Calculated properties

NiCu in Pm-3m by revPBE -> ⟨vF⟩ 2.059 10⁵ m/s, largest atomic spin magnetic moment 0.203 μ_B